DFT-r2SCAN predicts that Nd13Rh4Sb9Te4 (R3, #146) (spin-paired calculation) (remark: 4f levels left out) has a calculated band gap of 0.00 eV.
r²SCAN+rVV10 predicts that potassium hydrogen sulfide (P21/m, #11) has a net moment of 0.00 μB/atom.